## Au6Pd4Po4Te7 (No. 12), NM calculation
r2SCAN+rVV10 results
volume: 24.1 Å³/atom

## Bi2Pb4Te (No. 166), compare: mixture
RPBE against the same mixture relaxed again results
energy in RPBE above the mixture of its competing phases: 53 meV per atom

## AuLi (No. 216)
G0W0 from r2SCAN results
calculated band gap by G0W0 to which the spectrum is moved: 2.68 eV
calculated band gap by G0W0: 2.68 eV

## Al7ZnSc3Ge (No. 139)
r2SCAN results
formation energy: -0.44 eV/atom

## InPd (No. 194)
r2SCAN+rVV10 results
magnetic moment: 0.00 μB/atom

## Hg3Te2I2 (I213), (211) surface
r2SCAN+rVV10 results
surface energy: 0.32 J/m2

## Zn3HgSe4 (No. 31)
r2SCAN+rVV10 results
volume: 23.9 Å³/atom

## BiYTe (No. 129), (101) surface plane
r2SCAN+rVV10 results
surface energy: 0.69 J/m2

## AuCsSiP2 (No. 67), temperature: 300
r2SCAN results
lattice thermal conductivity along c at 300 K by the Boltzmann equation in r2SCAN: 2.00 W/(m K)

## cubic antiperovskite Sr3SiO, temperature: 300, bands: hse06, doping: 20
r2SCAN's bands fitted to HSE06's (with spin-orbit coupling) results
band gap of the bands used, in HSE06 with spin-orbit coupling, negative for an overlap: 0.23 eV

## CsTa3O8 (R-3c), temperature: 300, mass of: Cs, mass: 300.0
Boltzmann equation in r2SCAN, with Cs's mass set to 300 results
mean lattice thermal conductivity at 300 K by the Boltzmann equation in r2SCAN, with one element's mass changed: 1.63 W/(m K)
lattice thermal conductivity in its best direction at 300 K by the Boltzmann equation in r2SCAN, with one element's mass changed: 2.47 W/(m K)
lattice thermal conductivity in its worst direction at 300 K by the Boltzmann equation in r2SCAN, with one element's mass changed: 1.21 W/(m K)
ratio of the best direction's lattice thermal conductivity to the worst's at 300 K by the Boltzmann equation in r2SCAN, with one element's mass changed: 2.04
mean lattice thermal conductivity with one isotope of each element at 300 K by the Boltzmann equation in r2SCAN, with one element's mass changed: 1.63 W/(m K)
mean width of the phonons, as a share of their frequency, at 300 K by the Boltzmann equation in r2SCAN, with one element's mass changed: 1.34 %

## Cs2AgTaTe4 (Fddd)
r2SCAN+rVV10 results
calculated band gap: 1.74 eV

## PtS2 (No. 227)
G0W0 from r2SCAN results
complexity factor of the electrons by G0W0: 7.9
electron mass by G0W0, in the lightest direction: 0.59 mₑ
electron mass by G0W0, in the heaviest direction: 0.59 mₑ
assured complexity factor of the electrons by G0W0: 7.9
assured density-of-states mass of the electrons by G0W0: 2.35 mₑ

## Pt2SiS6 (No. 12)
TASK results
calculated excess of the least direct gap over the band gap in TASK: 0.11 eV

## Sn8Ti2O5 (No. 4)
r2SCAN results
bulk modulus: 52 GPa

## Zr8C3N4 (No. 12)
r2SCAN results
bulk modulus: 227 GPa

## Bi12LaSr15Br4 (No. 229)
r2SCAN+rVV10 results
volume: 37.5 Å³/atom

## GeSiB7As7 (No. 25), temperature: 300
r2SCAN results
lattice thermal conductivity along c at 300 K by the Boltzmann equation in r2SCAN: 101.71 W/(m K)
rise in the lattice thermal conductivity in r2SCAN at 300 K with one isotope of each element: 18.1 %

## NbCo2La3O9 (No. 14)
r2SCAN+U results
formation energy: -3.02 eV/atom

## Nb5N6 (No. 193)
PBEsol results
formation energy: -1.28 eV/atom

## Rh2CdSe4 (No. 227), temperature: 300, grain: 50, mass of: Rh, mass: 192.2
Boltzmann equation in the hybrid HSE06, with Rh's mass set to 192.2 results
mean lattice thermal conductivity in grains of 50 nm at 300 K by the Boltzmann equation in HSE06, with one element's mass changed: 4.10 W/(m K)

## Au3Lu3Sb4 (No. 220)
r2SCAN results
volume: 23.5 Å³/atom

## HfCuTlTe3 (No. 63)
r2SCAN+rVV10 results
density: 8.28 g/cm³
energy above competing phases: -6 meV/atom
cohesive energy: 4.07 eV/atom

## BePt7OsSi3 (No. 160)
r2SCAN results
magnetic moment: 0.00 μB/atom